formula; case; functional; QTAIM charge of a single Al atom 3.4 Å away from the defect centre [e]
alpha-aluminium oxide; C–C defect pair (C_O–C_Al), charge state -3; r²SCAN; 2.51